According to optB88-vdW, Li2Ca2SbBi (P-6m2) has a bulk modulus of 36 GPa.
According to SevenNet-l3i5 (machine-learned potential), AlLa2 (C2/c) (remark: doubtful: it relaxed to a cell whose proportions differ from the given one's by over 8%) has a bulk modulus of 43 GPa.
At the HSE06 level, KGaGeSe2S2 (C2) shows a bulk modulus of 22 GPa.
At the PET-MAD-S 1.6 (machine-learned potential) level, LaYSeTe (R3m) shows a bulk modulus of 63 GPa.
According to PET-MAD-S 1.6 (machine-learned potential), Pt5InGe (P4/mmm) has a bulk modulus of 169 GPa.
According to r²SCAN, Pt2CuGe (Cmmm) has a bulk modulus of 198 GPa.
According to PET-MAD-S 1.6+D3(BJ) (machine-learned potential), NbSe2H (R3m) has a bulk modulus of 45 GPa.
At the PBEsol level, GaAl3Sb3As (Pm) shows a bulk modulus of 56 GPa.
At the r²SCAN level, GeSn3O8 (Pmmm) shows a bulk modulus of 215 GPa.
According to MACE-MPA-0 (machine-learned potential), Eu2Mg2SiGe (Pmc2_1) has a bulk modulus of 45 GPa.
At the HSE06 level, MgTiPdIn (F-43m) shows a bulk modulus of 103 GPa.
At the PET-OMat-S+D3(BJ) (machine-learned potential) level, HgZn2S3 (R3m) shows a bulk modulus of 68 GPa.
According to PBEsol, AlSiS3 (P-31m) has a bulk modulus of 70 GPa.
According to PBEsol, Ba2Sb2O7 (C2/m) has a bulk modulus of 64 GPa.
At the PBEsol level, CoFe8 (I4/mmm) shows a bulk modulus of 317 GPa.
At the PBEsol level, TaWMo2N4 (Amm2) shows a bulk modulus of 376 GPa.